Calculated properties

According to DFT (PBE), Zr5Te2Se2 [C2/m] has a density of states within about 0.2 eV of the Fermi level of 0.627 states/eV per atom.